Simulation summary

Task: estimate the optB88-vdW//rev-vdW-DF2 result for Ir(CH2CHCH2)3* ⟶ Ir(CH2CHCH2)2(CH2CHCH)* + H* at the Si-terminated (011) facet of IrSi (lattice constants b < a < c) (remark: the same calculation in rev-vdW-DF2 missed its lab check).
Answer: activation barrier from the adsorbed reactant 1.11 eV and energy of the transition state relative to the gas-phase reactant -1.29 eV